rhombohedral Ni4Pd8PtCo3 (R3m)
functional: MACE-MPA-0 (machine-learned potential)
remark: doubtful: the cell and its end members may not have kept one structure
energy of mixing from CoPd2Ni and PtPd2Ni in the R3m structure: 1.598 meV/atom